Calculated properties

Calculations on the reaction Ru(EtCp)(NC4H4) → C11H12NRu* + H* (by C-H scission, on the surface's metal atoms; Ru(EtCp)(NC4H4) = (ethylcyclopentadienyl)(pyrrolyl)ruthenium) at a full inhibitor layer of bis(dimethylamino)dimethylsilane (bound by SiMe2(NMe2)2 → SiC4H12N* + C2H6N*; 1.1 per nm²), less one molecule per cell, on bare TiN(100) (1.78 nm² cell, gas at 10 Pa) with transition-state theory on r²SCAN+rVV10 (remark: not checked against measurements; with estimated vibrations) yield an Arrhenius parameter E_a for the rate constant from the adsorbed state at 250 °C of 1.82 eV, a log10 of the prefactor of the reaction from the adsorbed state in s⁻¹ at 250 °C of 13.1, a log10 of the rate constant from the adsorbed state in s⁻¹ at 250 °C of -4.4 and a log10 of the reaction probability per impingement at T = 250 °C of 0.0. With transition-state theory on HSE06-D3(BJ)//r²SCAN+rVV10, we obtain for the reaction OH* + OctSH → C8H17S* + H2O (OctSH = 1-octanethiol) on amorphous HfO2 with 6.7×10¹⁴ OH/cm² (10 Pa gas pressure, 2.39 nm² cell) (remark: r2SCAN+rVV10 missed its lab check on sticking probabilities; a lower path may exist; one patch of a glass that a learned potential made) an Arrhenius parameter E_a for the rate constant from the adsorbed state at 250 °C of 0.53 eV, a log10 of the rate constant from the adsorbed state in s⁻¹ at 250 °C of 7.1, a lg(k_rev/s⁻¹), T = 250 °C of 11.1 and a log10 of the reaction probability per impingement at T = 250 °C of 0.0. Calculations on the reaction [C2H3O2]* + Ru(chd)(CO)3 → [C2H3O2]Ru(chd)(CO)2* + CO (Ru(chd)(CO)3 = tricarbonyl(1,3-cyclohexadiene)ruthenium) at a full inhibitor layer of acetic acid (bound by AcOH → C2H3O2* + ½ H2; 6.7 per nm²) on clean (111) surface of copper (10 Pa gas pressure, 1.48 nm² cell) with transition-state theory on r²SCAN+rVV10 (remark: not checked against measurements; an unconfirmed saddle; with estimated vibrations) yield an Arrhenius parameter E_a for the rate constant from the adsorbed state at 250 °C of 2.14 eV, a log10 of the prefactor of the reaction from the adsorbed state in s⁻¹ at 250 °C of 14.1, a log10 of the rate constant from the adsorbed state in s⁻¹ at 250 °C of -6.6, a lg(k_rev/s⁻¹), T = 250 °C of 6.3 and a log10 of the reaction probability per impingement at T = 250 °C of -21.8. With transition-state theory on optB88-vdW//r²SCAN+rVV10, we obtain for the reaction [C4H9S]* + HfI4 → I* + [C4H9S]HfI3 at a full inhibitor layer of butanethiol (bound by BuSH → C4H9S* + ½ H2; 6.1 per nm²) on clean (110) surface of tungsten (10 Pa gas pressure, 1.48 nm² cell) (remark: not checked against measurements; an inhibitor lifts off the surface, over an unknown barrier; from a constrained structure, not a true saddle; with estimated vibrations) an Arrhenius parameter E_a for the rate constant from the adsorbed state at 250 °C of 3.98 eV, a log10 of the rate constant from the adsorbed state in s⁻¹ at 250 °C of -26.3 and a log10 of the reaction probability per impingement at T = 250 °C of -39.5. With transition-state theory on rev-vdW-DF2//r²SCAN+rVV10, we obtain for the reaction [C4H12NSi]* + CoCp(CO)2 → [C4H12NSi]Co(C5H5)(CO)* + CO (CoCp(CO)2 = dicarbonyl(cyclopentadienyl)cobalt) at a full inhibitor layer of bis(dimethylamino)dimethylsilane (bound by SiMe2(NMe2)2 + H* → SiC4H12N* + C2H7N; 2.1 per nm²) on amorphous SiO2 with 4.1 OH per nm² (1.45 nm² cell, gas at 10 Pa) (remark: not checked against measurements; one patch of a glass that a learned potential made; the slab has a lower form; with estimated vibrations) an Arrhenius parameter E_a for the rate constant from the adsorbed state at 250 °C of 2.11 eV, a log10 of the rate constant from the adsorbed state in s⁻¹ at 250 °C of -7.5, a lg(k_rev/s⁻¹), T = 250 °C of 11.6 and a log10 of the reaction probability per impingement at T = 250 °C of -20.0. Calculations on the reaction [C2H3O2]* + HfCp2Me2 → Me* + [C2H3O2]Hf(C5H5)2Me* (HfCp2Me2 = bis(cyclopentadienyl)dimethylhafnium) at a full inhibitor layer of acetic acid (bound by AcOH → C2H3O2* + ½ H2; 7.6 per nm²) on clean (0001) surface of ruthenium (10 Pa gas pressure, 1.57 nm² cell) with transition-state theory on optB88-vdW//r²SCAN+rVV10 (remark: not checked against measurements; from a constrained structure, not a true saddle; with estimated vibrations) yield an Arrhenius parameter E_a for the rate constant from the adsorbed state at 250 °C of 4.70 eV, a log10 of the rate constant from the adsorbed state in s⁻¹ at 250 °C of -34.8 and a log10 of the reaction probability per impingement at T = 250 °C of -47.6.